First-principles data

When Si: silicon with 2 Sn added and 3 Si removed, structure 56a57e is calculated with PBEsol, the E − E<sub>start</sub> is -0.41 eV.